Calculated properties

1. β-Ga2O3 (010) surface without adsorbates, surface O atom (bonded to 2 Ga, and to B of the adsorbate; level with the adsorbate-free surface's top heavy atom) beside reacted BCl3 (split into BCl2 (on Ga and O) and Cl (on Ga)), θ = 0.73 nm⁻²: r2SCAN ΔSCF on r2SCAN+rVV10 geometries (remark: its lab check passed, but had no case like this; the surface is metastable, as it has a lower form; other products may be lower) core-level O 1s binding energy (from the vacuum level of the adsorbate-free surface, calibrated to one measured line) 537.90 eV, core-level O 1s binding-energy shift (relative to the substrate's own line) 1.55 eV, initial-state part of the O 1s shift (relative to the substrate's own line) 1.27 eV, final-state (screening) part of the O 1s shift (relative to the substrate's own line) 0.28 eV
2. amorphous In-Zn mixed oxide with a molar In-to-Zn ratio of 1:2, In atom (bonded to 6 O; 3.40 Å from the defect) at an O vacancy holding one H (charge -1; as H on metal; the missing O was bonded to 4 Zn; nearest metals Zn at 1.6 Å, Zn at 1.6 Å, Zn at 1.8 Å, Zn at 2.1 Å and Zn at 3.3 Å): r2SCAN (remark: not checked against measurements; a learned potential made the glass; it may ionize in a larger cell; metals trap two of the electrons, and in HSE06 such forms are almost never as stable as charge +1; without the cell's charged background, about 0.2 eV higher per unit of positive charge; with the core hole its sign may differ) initial-state In 1s binding-energy shift (relative to its element's mean in the defect-free film) 0.04 eV, initial-state In 1s binding-energy shift (relative to the same atom without the defect) 0.02 eV
3. β-Si3N4(0001) surface with 6.0 OH groups and 6.0 NH groups per nm², etch step (*N)2(*NH)Si(OH) + HF(g) + HF(g) → (*N)(*NH)SiF(OH) + *NH + HF(g) (HF breaking the Si-N back bond (to *N), with a second HF as the proton's relay), simulation cell of 1.50 nm²: RPBE//r2SCAN+rVV10 (remark: r2SCAN+rVV10 missed its lab check on barriers; a higher saddle may lie on the way; the saddle may be that of another motion; the surface is metastable, as it has a lower form) activation barrier (from the adsorbed state) 1.29 eV, transition-state energy (relative to the separated reactants) 0.82 eV, reverse barrier (from the adsorbed products) 0.41 eV
4. a single Au adatom at an A step (with a square microfacet) of Pd(111): PBEsol (remark: the same calculation in r2SCAN+rVV10 missed its lab check on barriers) hopping barrier on the upper terrace 0.127 eV, hopping barrier along the step's foot 0.441 eV, barrier for descending the step by a hop, from its upper edge 0.406 eV, Ehrlich-Schwoebel barrier by a hop (descent saddle less terrace saddle) 0.215 eV, barrier for descending the step by exchange, from its upper edge 0.523 eV, Ehrlich-Schwoebel barrier by exchange (descent saddle less terrace saddle) 0.332 eV